Calculated properties

When the reaction Cl* + H2 → H* + HCl on Cu(100), with half a layer of Cl in fourfold hollows (c(2×2)) (1.01 nm² cell) is calculated with r²SCAN+rVV10, the q$_{Bader}$ of the reacting Cl atom at the transition state is -0.43 e.
We ran r²SCAN + one-dimensional multiphonon theory with HSE06 coupling on the O self-interstitial in α-quartz SiO$_{2}$ (M$_{tot}$ = 1 μ_B at q = +1, M$_{tot}$ = 0 μ_B at q = 0, metastable state at q = +1) (remark: from an extrapolated curve; such values missed their lab check badly, and real capture can be far faster) and found that its direct multiphonon hole capture cross-section at room temperature, charge state 0 is 7.8e-20 cm².
When boron replacing silicon at the Frank partial dislocation bordering an inserted extra plane in Si in Fd$\bar{3}$m (Burgers vector 1/3⟨111⟩, line along ⟨110⟩, fault plane (111), core structure: 5/7 ring, with every atom fourfold, one defect per 15.4 Å of line) is calculated with dielectric-dependent r²SCAN hybrid on r²SCAN geometries (remark: the same calculation in r2SCAN missed its lab check; may be wrong, to judge by measurements), the defect–dislocation interaction energy at defect charge q = -1, with attraction counted as positive is 0.72 eV.
We ran r²SCAN on a Zn atom (bonded to 4 O; 2.95 Å from the defect) at an O vacancy (charge 0; the missing O was bonded to 1 Ga and 2 Zn; nearest metals Ga at 1.6 Å, Zn at 1.7 Å, Zn at 2.1 Å, Zn at 2.9 Å and Ga at 3.0 Å) in low-density amorphous structure of InGaZnO$_{4}$ at 5.24 grams per cubic centimetre (remark: not checked against measurements; a learned potential made the glass; includes a lasting rearrangement of the glass; with the core hole its sign may differ) and found that its Zn 1s XPS binding energy shift (initial-state approximation) referenced to the mean of all Zn sites in the defect-free film is -0.22 eV and its initial-state Zn 1s core-level binding energy shift relative to the same atom in the defect-free structure is -0.48 eV.
We ran rev-vdW-DF2 on Ru(C$_{2}$H$_{5}$)(CO)$_{2}$ adsorbed on the Ru (10$\bar{1}$1) facet (remark: some starts fell apart, so it may be short-lived) and found that its intra-adsorbate Ru–O bond length is 2.29 angstrom and its largest C-O bond length inside the adsorbate is 1.25 angstrom.
When substitutional S on the O site in monoclinic ZrO$_{2}$ (at the 4e position, surrounded by 3 zirconium and 1 oxygen atoms averaging 2.21 Å away) is calculated with G0W0@r²SCAN + r²SCAN relaxation energies (remark: an unsure finite-size correction; the host's gap may be too narrow; not converged with the cell's size; not checked against measurements), the E(+6/+4) - E$_{VBM}$ is 1.20 eV and the E(+4/+2) - E$_{VBM}$ is 1.47 eV.
When substitutional C on the O site complexed with an interstitial H atom in HfO$_{2}$ in Pca2$_{1}$ (charge -3, at a 4-fold site of O, C1 symmetry, local vibrational mode: the 2nd highest of 4) is calculated with r²SCAN, the H→D isotope shift of the defect's harmonic vibrational frequency is -350.4 cm-1 and the H/D wavenumber ratio in the harmonic approximation on deuteration of the defect is 1.375.
When the surface reaction *HCl → *Cl + *H on the Mo(110) surface already carrying 8.0 chlorine atoms per nm² (A = 1.12 nm²) is calculated with harmonic transition-state theory on rev-vdW-DF2 (remark: this method missed its lab check on clean surfaces' barriers; the layer rearranges into a higher form than its reference, and a lower one may exist; the saddle is mainly another motion than the bond's breaking), the log10 k$_{fwd}$ (s⁻¹) at 200 °C is 7.5, the log10 k$_{fwd}$ (s⁻¹) at 300 °C is 8.2, the log10 k$_{fwd}$ (s⁻¹) at 400 °C is 8.7 and the log10(k$_{rev}$/s⁻¹) at 300 °C, per site at unit coverages is -1.6.
When gaseous Mo(CO)5(PH3) (name: pentacarbonyl(phosphine)molybdenum) is calculated with ωB97M-V//ωB97X-D3(BJ) (remark: not checked against measurements), the IE_v is 7.86 eV and the vertical electron affinity is 0.02 eV.
We ran r²SCAN ΔSCF on r²SCAN+rVV10 geometries on a surface Ti atom (bonded to 8 Si, and to Br of the adsorbate; 0.1 Å above the adsorbate-free surface's top heavy atom) beside reacted HBr (split into Br (on Ti) and H (on Si and Ti)) on clean (001)-oriented C54 TiSi$_{2}$ surface (at a coverage of 0.64/nm²) (remark: its lab check passed, but had no case like this; the thin slab distorts; the surface is metastable, as it has a lower form; other products may be lower) and found that its Ti 2p3/2 relative binding energy (substrate line set to zero) is 0.87 eV, its ΔBE_initial(Ti 2p3/2) vs. substrate peak is 1.17 eV and its core-hole screening contribution to the Ti 2p3/2 BE shift relative to the substrate signal is -0.30 eV.
We ran r²SCAN with spin–orbit coupling on C15b Cu$_{5}$Zr (cell and coordinates from the r²SCAN meta-GGA) and found that its ρ₀λ product (constant mean free path approximation) is 11.3 ×10⁻¹⁶ Ω m².
When the gas-phase dissociative electron attachment e⁻ + SnMeF2 → SnMeF + F⁻ is calculated with ωB97M-V//ωB97X-D3(BJ) (remark: not checked against measurements), the E$_{th}$ (thermochemical, 0 K) is 0.22 eV.
We ran rev-vdW-DF2 on the dissociation of SiCl$_{2}$OC(CH$_{3}$)(CHC(CH$_{3}$)(O))* into SiClOC(CH$_{3}$)(CHC(CH$_{3}$)(O))* and Cl* on Si-terminated IrSi(011) (lattice parameters b < a < c) (remark: not checked against measurements) and found that its reaction energy for separately adsorbed reactants and products is -1.00 eV.
When SiI$_{2}$N(CH$_{3}$)$_{2}$(a) → N(CH$_{3}$)$_{2}$(a) + SiI$_{2}$(a) at the Si-terminated TaSi$_{2}$(10$\bar{1}$2) surface is calculated with harmonic transition-state theory on rev-vdW-DF2 (remark: this method missed its lab check on barriers), the log10 k$_{fwd}$ (s⁻¹) at 200 °C is 7.4, the log10 k$_{fwd}$ (s⁻¹) at 300 °C is 8.4, the log10 k$_{fwd}$ (s⁻¹) at 400 °C is 9.1 and the log10(k$_{rev}$/s⁻¹) at 300 °C, per site at unit coverages is 8.1.
When SiIOH* dissociation to OH* + SiI* on Si-terminated WSi$_{2}$(112) (tetragonal phase) is calculated with optB88-vdW//rev-vdW-DF2 (remark: not checked against measurements), the reaction energy for separately adsorbed reactants and products is -0.25 eV.
When Me-amd/RhAl(110) (Al/Rh-terminated) (1.01 nm² cell, Me-amd: N,N'-dimethylacetamidinate) is calculated with rev-vdW-DF2 (remark: a forced packing, past saturation), the surface work function at 4.9 adsorbates/nm² is 2.95 eV and the Bader net charge per adsorbed species (mean) at 4.9/nm² is -0.78 e.
We ran RPBE-D3//r²SCAN+rVV10 on CF$_{2}$ on a suspended single layer of MoS$_{2}$ (molecular adsorption, coverage 0.72 nm⁻²) (remark: not checked against measurements) and found that its binding energy to the surface (negative if bound) is -0.13 eV.
We ran r²SCAN+rVV10//rev-vdW-DF2 on the decomposition of adsorbed SiHCl to adsorbed SiH and adsorbed Cl on silicon-terminated TiSi(210) (indexed with b < c < a) (remark: the same calculation in rev-vdW-DF2 missed its lab check) and found that its E$_{a}$ from the adsorbed reactant is 0.15 eV.
We ran r²SCAN on HfO$_{2}$:In,Ta (12.5 and 12.5 cat%, respectively) in the monoclinic P21/c phase (fully relaxed, single Hf$_{24}$In$_{4}$Ta$_{4}$O$_{64}$ SQS) (remark: not checked against measurements) and found that its smallest of the three pseudocubic lattice parameters is 5.109 angstrom, its length of the middle pseudocubic axis is 5.172 angstrom and its maximum pseudocubic lattice parameter is 5.297 angstrom.
When the reaction Ru(tmm)(CO)3 → Ru(tmm)(CO)2* + CO (Ru(tmm)(CO)3 = tricarbonyl(trimethylenemethane)ruthenium) at a full inhibitor layer of methanesulfonic acid (bound by MeSO3H + NH2* → CH3SO3* + NH3; 3.4 per nm²), less one molecule per cell, on non-crystalline Si$_{3}$N$_{4}$ with 4.3 surface NH$_{2}$ and 4.3 surface NH per square nanometer (supercell area of 1.16 nm²) is calculated with r²SCAN+rVV10 (remark: an unconfirmed saddle; one patch of a glass that a learned potential made; the slab has a lower form), the transition-state Ru–N distance (reacting atoms) is 3.11 angstrom and the transition-state Ru–C distance (reacting atoms) is 2.84 angstrom.
When the surface reaction CH$_{3}$CCH_ads → CH$_{3}$C_ads + CH_ads at the Al/Ni-terminated (110) surface of NiAl is calculated with harmonic transition-state theory on rev-vdW-DF2 (remark: this method missed its lab check on barriers), the log10 k$_{fwd}$ (s⁻¹) at 200 °C is -3.2, the log10 k$_{fwd}$ (s⁻¹) at 300 °C is -0.4, the log10 k$_{fwd}$ (s⁻¹) at 400 °C is 1.6, the log10(k$_{rev}$/s⁻¹) at 300 °C, per site at unit coverages is 4.9 and the log10 of the reactive uptake coefficient per gas-surface collision at T = 300 °C is -0.6.
When substitutional Ru on the Hf site in hafnon (HfSiO$_{4}$) is calculated with HSE, the d$_{min}$(Ru–O), q = +2 is 1.94 angstrom, the Ru off-site displacement, q = +2 is 0.15 angstrom, the d$_{min}$(Ru–O), q = +1 is 1.97 angstrom, the Ru off-site displacement, q = +1 is 0.31 angstrom, the d$_{min}$(Ru–O), q = 0 is 1.99 angstrom and the Ru off-site displacement, q = 0 is 0.37 angstrom.
We ran GGA-PBEsol on vacancy-compensated Mg-doped ZrO$_{2}$ in the antipolar Pbca structure, 3.12% Mg on cation sites, 1.56% V_O on O sites (in-plane cell vectors of the polar phase's (001) plane scaled by +2% biaxial strain, own orientation of lowest energy, one special quasi-random Zr$_{31}$MgO$_{63}$ cell) (remark: not checked against measurements) and found that its smallest of the three pseudocubic lattice parameters is 4.944 angstrom, its length of the middle pseudocubic axis is 5.150 angstrom and its maximum pseudocubic lattice parameter is 5.353 angstrom.
We ran r²SCAN on an In atom (bonded to 5 O; 3.97 Å from the defect) at an O vacancy holding one H (charge -1; as H on metal; the missing O was bonded to 3 In; nearest metals In at 1.7 Å, In at 2.1 Å, In at 2.3 Å, Ga at 3.0 Å and Zn at 3.1 Å) in amorphous multicomponent oxide with In, Ga and Zn cations in a mole ratio of 4:2:3 (remark: not checked against measurements; a learned potential made the glass; it may ionize in a larger cell; metals trap two of the electrons, and in HSE06 such forms are almost never as stable as charge +1; without the cell's charged background, about 0.2 eV higher per unit of positive charge; with the core hole its sign may differ) and found that its In 1s XPS binding energy shift (initial-state approximation) referenced to the mean of all In sites in the defect-free film is 0.02 eV and its initial-state In 1s core-level binding energy shift relative to the same atom in the defect-free structure is -0.30 eV.
When a free pair of neutral arsenic and molybdenum atoms (lowest-energy state found, separate α and β spatial orbitals) is calculated with scalar-relativistic CCSD(T) (remark: unlike r2SCAN's), the N↑ − N↓ at 1.3 Å separation is 1.
We ran optB88-vdW//rev-vdW-DF2 on the reaction AlCl4* → AlCl3* + Cl* on Al/Ir-terminated IrAl(110) (remark: the same calculation in rev-vdW-DF2 missed its lab check; an earlier saddle may be higher) and found that its E$_{a}$ from the adsorbed reactant is 0.32 eV.
We ran rev-vdW-DF2//r²SCAN+rVV10 on H2 adsorbed on TiN(111), with a full layer of O in the places of the next N, and H on one O in three, carrying the product of O-H* + MoO2Cl2 → O-MoO2Cl* + HCl (supercell area of 0.93 nm²) (remark: not checked against measurements; includes a surface proton's move) and found that its energy change on adsorption of the intact molecule (negative if bound) is 0.19 eV.
When the reaction GaCl3* → Ga vacancy + GaCl3(g) at a top Ga atom (originally bonded to 3 F and 2 O) on fluorinated β-Ga2O3(010), with 11.6 F per nm² (1.37 nm² cell) is calculated with HSE06-D3(BJ)//r²SCAN+rVV10 (remark: not checked against measurements; a state may be metastable; the surface is metastable, as it has a lower form), the E$_{des}$ of the etch product is 3.44 eV.
We ran rev-vdW-DF2 on the reaction Zn(C2H5)F* → ZnF* + C2H5* on Rh(111) (remark: this method missed its lab check; the saddle is mainly another motion than the bond's breaking) and found that its E$_{a}$ from the adsorbed reactant is 0.25 eV and its apparent activation barrier, referenced to the gas-phase reactant is -1.05 eV.
When the recoil ejection of Al from the surface of bare α-Al2O3(0001) (kick 25° from the outward normal at a random open azimuth to the Al atom, which has 3 Al-O bonds to the surface and is outermost, 1.37 nm² cell at 0 K, one trajectory after a recoil of 18.42 eV) is calculated with r²SCAN molecular dynamics, the kinetic energy of Al along the surface normal at t = 5.58 fs is 14.01 eV, the kinetic energy of Al along the surface normal at t = 10.81 fs is 11.11 eV, the kinetic energy of Al along the surface normal at t = 16.75 fs is 8.08 eV, the kinetic energy of Al along the surface normal at t = 23.59 fs is 5.98 eV, the kinetic energy of Al along the surface normal at t = 31.2 fs is 4.59 eV and the kinetic energy of Al along the surface normal at t = 41.18 fs is 3.27 eV.
We ran r²SCAN+rVV10 on rescaled r²SCAN geometries on interstitial C in ZrN in Fm-3m (C takes a site of N and pushes that atom out, under 1 bar each of CH4 and H2, if no compound forms) (remark: not checked against measurements) and found that its common logarithm of the equilibrium C-to-host atom ratio in solid solution at 100 °C is -60.0, its common logarithm of the equilibrium C-to-host atom ratio in solid solution at 400 °C is -30.6 and its common logarithm of the equilibrium C-to-host atom ratio in solid solution at 800 °C is -16.8.
We ran r²SCAN+rVV10 on perovskite SrHfO3 with 1 Y for Hf and 1 Ta for Hf in 8 formula units (lowest arrangement found, stress-free, space group P-1) (remark: not checked against measurements) and found that its avg. bond distance for Sr is 2.676 angstrom, its minimum bond length around Sr is 2.436 angstrom, its effective coordination number (ECN) of strontium is 7.9, its maximum Sr displacement from the ideal position is 0.21 angstrom, its avg. bond distance for Hf is 2.080 angstrom and its minimum bond length around Hf is 2.030 angstrom.